Computed values

formula, space group, theory, theoretical E_g^dir [eV]
LuIr2Te4I3, P-1, hybrid DFT (HSE06), 1.04